Computed values

Calculations on the gas-phase dissociation InHFCl⁻ → InHCl + F⁻ with ωB97M-V//ωB97X-D3(BJ) (remark: not checked against measurements) yield a D(0 K) of 3.08 eV.

With ωB97M-V//ωB97X-D3(BJ), we obtain for the gas-phase dissociation GeMeCl3⁺ → GeCl3 + CH3⁺ (remark: not checked against measurements) a D(0 K) of 2.36 eV.

Calculations on the gas-phase dissociation RhCp⁺ → Rh + Cp⁺ with ωB97M-V//ωB97X-D3(BJ) (remark: not checked against measurements; a ground state's spin is unsure; an atom's spin-orbit lowering may be too small) yield a D(0 K) of 5.05 eV.

Calculations on the gas-phase dissociation Ir(Me-amd)2⁺ → Ir(Me-amd)⁺ + Me-amd (Me-amd: N,N'-dimethylacetamidinato) with ωB97M-V//ωB97X-D3(BJ) (remark: not checked against measurements; a ground state's spin is unsure) yield a D(0 K) of 5.05 eV.

Calculations on bond cleavage in gaseous SnF(OH)₂⁻ yielding Sn(OH)₂⁻ and a neutral F atom with ωB97M-V//ωB97X-D3(BJ) (remark: not checked against measurements) yield a D(0 K) of 5.71 eV.

With ωB97M-V//ωB97X-D3(BJ), we obtain for YCl₂(CO)⁺ formation from gaseous YCl₃(CO)⁺ by neutral loss of Cl (remark: not checked against measurements) a D(0 K) of 1.23 eV.

Calculations on the gas-phase dissociation GaHEt2⁻ → GaEt2 + H⁻ with ωB97M-V//ωB97X-D3(BJ) (remark: not checked against measurements; the ion is at best metastable) yield a D(0 K) of 2.63 eV.

Calculations on the gas-phase dissociation Si(OMe)2(OtBu)⁺ → Si(OMe)(OtBu) + OCH3⁺ (rearranged) with ωB97M-V//ωB97X-D3(BJ) (remark: not checked against measurements) yield a D(0 K) of 4.13 eV.

With ωB97M-V//ωB97X-D3(BJ), we obtain for the gas-phase dissociation SnMe(SiH3)⁺ (rearranged) → Sn(SiH3) + CH3⁺ (remark: not checked against measurements) a D(0 K) of 4.99 eV.

Calculations on the gas-phase dissociation EtNH2⁺ → NHEt⁺ (rearranged) + H (parent molecule: ethylamine) with ωB97M-V//ωB97X-D3(BJ) (remark: not checked against measurements) yield a D(0 K) of 0.75 eV.

With ωB97M-V//ωB97X-D3(BJ), we obtain for the gas-phase dissociation HfCpH2⁻ → HfH2 + Cp⁻ (remark: not checked against measurements; a ground state's spin is unsure; spin-contaminated) a D(0 K) of 3.35 eV.

With ωB97M-V//ωB97X-D3(BJ), we obtain for the gas-phase dissociation AlF3(SMe2)⁻ (in loosely held pieces) → AlF2(SMe2) + F⁻ (remark: not checked against measurements) a D(0 K) of 4.60 eV.

Calculations on the gas-phase dissociation InMe(SiH3)⁺ → In(SiH3) + CH3⁺ with ωB97M-V//ωB97X-D3(BJ) (remark: not checked against measurements) yield a D(0 K) of 5.13 eV.

With ωB97M-V//ωB97X-D3(BJ), we obtain for anion dissociation (CrO₂Cl(NH₂)⁻ → CrOCl(NH₂) + O⁻, gas phase) (remark: not checked against measurements; unsure, as CCSD(T) disagrees; the double hybrid and the other functionals disagree) a D(0 K) of 5.60 eV.

Calculations on the gas-phase dissociation Si(O)H(OH)⁻ → Si(O)H + OH⁻ with ωB97M-V//ωB97X-D3(BJ) (remark: not checked against measurements) yield a D(0 K) of 4.17 eV.

With ωB97M-V//ωB97X-D3(BJ), we obtain for the gas-phase dissociation FeCpCl⁺ → FeCl + Cp⁺ (remark: not checked against measurements; a ground state's spin is unsure; spin-contaminated) a D(0 K) of 3.80 eV.

Calculations on the gas-phase dissociation GeH2(iPr)⁺ → GeH(iPr)⁺ + H with ωB97M-V//ωB97X-D3(BJ) (remark: not checked against measurements) yield a D(0 K) of 3.24 eV.

With ωB97M-V//ωB97X-D3(BJ), we obtain for the gas-phase dissociation TiCl2(NMe2)2⁺ → TiCl(NMe2)2 + Cl⁺ (remark: not checked against measurements) a D(0 K) of 9.45 eV.

With ωB97M-V//ωB97X-D3(BJ), we obtain for loss of Cl⁺ from gas-phase TiCl₂Br₂⁺ leaving neutral TiClBr₂ (remark: not checked against measurements) a D(0 K) of 6.15 eV.

Calculations on bond cleavage in gaseous SiHFCl⁻ yielding SiHF⁻ and a neutral Cl atom with ωB97M-V//ωB97X-D3(BJ) (remark: not checked against measurements) yield a D(0 K) of 4.81 eV.

Calculations on the gas-phase dissociation OsOCl2⁺ → OsOCl⁺ + Cl with ωB97M-V//ωB97X-D3(BJ) (remark: not checked against measurements; includes a large, rough spin-orbit shift; a ground state's spin is unsure) yield a D(0 K) of 3.86 eV.

With ωB97M-V//ωB97X-D3(BJ), we obtain for the gas-phase dissociation RuCl2Br⁻ → RuCl2 + Br⁻ (remark: not checked against measurements) a D(0 K) of 2.36 eV.

Calculations on the gas-phase dissociation SnH3(SiMe3)⁺ → SnH3 + SiMe3⁺ with ωB97M-V//ωB97X-D3(BJ) (remark: not checked against measurements) yield a D(0 K) of 0.83 eV.

With ωB97M-V//ωB97X-D3(BJ), we obtain for the gas-phase dissociation Cu(dmap)⁻ → Cu + dmap⁻ (dmap: 1-dimethylamino-2-propoxo) (remark: not checked against measurements) a D(0 K) of 1.70 eV.

Calculations on the gas-phase fragmentation Hf(NH₃)⁺ → NH₃⁺ + Hf with ωB97M-V//ωB97X-D3(BJ) (remark: not checked against measurements; an atom's spin-orbit lowering may be too small) yield a D(0 K) of 5.45 eV.

With ωB97M-V//ωB97X-D3(BJ), we obtain for the dissociation of gaseous NiF(OH)⁻ into NiF⁻ and OH (remark: not checked against measurements; a ground state's spin is unsure; an electronic state is unsure) a D(0 K) of 4.49 eV.

Calculations on the dissociation of gaseous MoF₂(NH₂)⁻ into MoF₂⁻ and NH₂ with ωB97M-V//ωB97X-D3(BJ) (remark: not checked against measurements; a ground state's spin is unsure) yield a D(0 K) of 3.23 eV.

Calculations on the gas-phase fragmentation reaction [AgCl(C₂H₄)]⁺ → [C₂H₄]⁺ + AgCl with ωB97M-V//ωB97X-D3(BJ) (remark: not checked against measurements) yield a D(0 K) of 1.88 eV.

With ωB97M-V//ωB97X-D3(BJ), we obtain for the gas-phase dissociation ZnMe2(SMe2)⁺ → ZnMe2⁺ + Me2S (remark: not checked against measurements) a D(0 K) of 1.49 eV.

Calculations on the gas-phase dissociation NiCl2⁺ → NiCl + Cl⁺ with ωB97M-V//ωB97X-D3(BJ) (remark: not checked against measurements; a ground state's spin is unsure; spin-contaminated; an electronic state is unsure) yield a D(0 K) of 5.34 eV.

Calculations on the gas-phase dissociation c-C5HF7⁺ → C5HF6⁺ (SMILES F[C]1C(F)=CC(F)(F)C1(F)F) + F (parent molecule: 1,3,3,4,4,5,5-heptafluorocyclopentene) with ωB97M-V//ωB97X-D3(BJ) (remark: not checked against measurements) yield a D(0 K) of 2.18 eV.

Calculations on anion dissociation (VS₂⁻ → VS + S⁻, gas phase) with ωB97M-V//ωB97X-D3(BJ) (remark: not checked against measurements; unsure, as CCSD(T) disagrees) yield a D(0 K) of 4.45 eV.